Simulation summary

Formula	Symmetry	Theory	Electronic density of states near the Fermi level (within about 0.2 eV) [states/eV per atom]
Ta2SnS4Se2	P3m1	BEEF-vdW	0.798